- InGaZnO₄ in a low-density amorphous state at 4.75 g/cm³, Ga atom (bonded to 4 O; 2.78 Å from the defect) at interstitial H (charge -1; as H on metal; nearest metals In at 1.8 Å, Ga at 2.8 Å, In at 3.1 Å, In at 3.1 Å and Zn at 3.2 Å): r2SCAN (remark: such values missed their lab check; a learned potential made the glass; usually not the lowest form at this charge) C_Q (e²qQ/h) of ⁷¹Ga 6.1 MHz, quadrupole asymmetry parameter η 0.52